{"compound": "initially bare anatase TiO2(001), after adsorbing 7.0 HF per nm²", "system": "1.28 nm² cell", "method": "r²SCAN+rVV10", "remark": "a rebuilt layer, which a real surface needn't reach; from a provisional projection; the starting surface has a lower form", "mean ICOHP of the intact O–Ti back bonds before modification, for surface O bonded to 1 H of the added atoms [eV]": -2.69, "back-bond strength as mean ICOHP after modification, intact O–Ti bonds of surface O bonded to 1 added H [eV]": -5.51}